Computed values

| formula | symmetry | functional | formation energy [eV per atom] | experimental value |
|---|---|---|---|---|
| La2Y2Hf3O12 | P-1 | HSE06 hybrid DFT | -3.65 | - |
| Zr2CI2 | P-3m1 | r2SCAN meta-GGA | -1.04 | - |
| CoMnSe2 | P-4m2 | r2SCAN meta-GGA | -0.61 | - |
| kamiokite (Fe2Mo3O8) | - | r2SCAN meta-GGA | -1.89 | - |
| Tl2SrTe2 | P-3m1 | rev-vdW-DF2 | -0.84 | - |
| Ag3VSe4 | P-43m | r²SCAN+rVV10 | -0.33 | - |
| BaSrCu4O8 | Cmmm | HSE06 hybrid DFT | -1.23 | - |
| Pb2GeTa4O13 | P21 | r2SCAN meta-GGA | -2.62 | - |
| Fe3RuO6 | R3 | r²SCAN+U | -1.49 | - |
| 2H-CuFeO2 | - | r²SCAN+U | -1.27 | CuFeO2 (hexagonal): formation enthalpy = -513 kJ/mol, or -1.329 eV/atom (298 K) |
| RbAg2TaTe4 | Pna21 | r2SCAN meta-GGA | -0.53 | - |
| TbPdAs2 | P4/nmm | r2SCAN meta-GGA | -0.98 | - |
| Zr2Nb7Cd9 | P4/mmm | r2SCAN meta-GGA | 0.01 | - |
| Sr3Mg3Mn2Pt4O18 | C2/m | r2SCAN meta-GGA | -1.96 | - |
| CsBa2Pd2Si15 | F-43m | r²SCANh | -0.19 | - |
| ScW2C3 | P63/mmc | DFT (PBEsol) | -0.28 | - |